Computed values

| Formula | Symmetry | System | Method | Peak figure of merit with holes at 600 K for the lattice scaled from 300 K |
|---|---|---|---|---|
| Zn2AuGaTe4 | I-42m, no. 121 | temperature: 600, bands: hse06, carriers: holes, doping: 19 | derived from AMSET without the carriers' screening of phonons (r²SCAN's bands fitted to HSE06's, with spin-orbit coupling), and from the phonons' Boltzmann equation (r²SCAN) | 0.96 |
| Sr2MgBi2 | Cmc21, no. 36 | temperature: 300 | derived from AMSET without the carriers' screening of phonons (r²SCAN's bands fitted to HSE06's, with spin-orbit coupling), and from the phonons' Boltzmann equation (r²SCAN+rVV10) | 0.47 |